Calculated properties

Rh (space group P6_3/mmc), (0001) plane strained biaxially by -2% / DFT-r2SCAN / lattice parameter along the a axis 2.634 Å / c-axis lattice parameter 8.896 Å / density 12.79 g cm⁻³ / mean nearest-neighbour distance 2.634 Å / distance from rhodium to the closest atom in its first coordination shell 2.634 Å / largest Rh–ligand distance in the first coordination shell 2.694 Å [expt.: unstrained Rh (fcc, Fm-3m): density 12.4 g/cm³ (298 K)]
Hf5Pt3 (space group P-4m2), +1% uniaxial strain along [001] / DFT-r2SCAN / lattice parameter along the a axis 5.292 Å / c-axis lattice parameter 5.331 Å / density 16.44 g cm⁻³ / mean nearest-neighbour distance 2.706 Å / distance from hafnium to the closest atom in its first coordination shell 2.633 Å / largest Hf–ligand distance in the first coordination shell 3.371 Å
ZrAgGa2 (space group P4/mmm) / DFT-r2SCAN / lattice parameter along the a axis 4.209 Å / c-axis lattice parameter 3.953 Å / density 8.027 g cm⁻³ / mean nearest-neighbour distance 2.887 Å / distance from silver to the closest atom in its first coordination shell 2.887 Å / largest Ag–ligand distance in the first coordination shell 2.976 Å
hexagonal LiIO3, at p = 10 GPa / DFT-r2SCAN / lattice parameter along the a axis 5.272 Å / c-axis lattice parameter 4.593 Å / density 5.462 g cm⁻³ / mean nearest-neighbour distance 1.850 Å / distance from oxygen to the closest atom in its first coordination shell 1.817 Å / largest O–ligand distance in the first coordination shell 2.001 Å [expt.: LiIO3 (α, P63) at ambient pressure: a = 5.481, c = 5.171 Å (single crystal); LiIO3 (α, hexagonal, P63) at ambient pressure: density 4.5 g/cm³ (293 K)]